Calculated properties

r²SCAN on HSE06 geometries predicts that a substitutional S impurity at the O site complexed with a substitutional N impurity at the O site in wurtzite ZnO in P6₃mc, hexagonal (charge +2, spin 1/2, about C1 symmetry, nucleus: Zn with 3 O at 1.91 to 1.95 Å and 1 S at 2.38 Å, 3.3 Å from the atom with the most spin) has a CQ(⁶⁷Zn) of 34.9 MHz and a site spin magnetisation (Voronoi-cell integration) of 0.026 electrons.